DFT (LDA) predicts that the zirconium nitride Zr₃N₄ in R3̄m, rhombohedral (remark: doubtful: it includes the strain energy of another functional's geometry) has an energy per atom referenced to the I4̄3d structure of 54.60 meV/atom.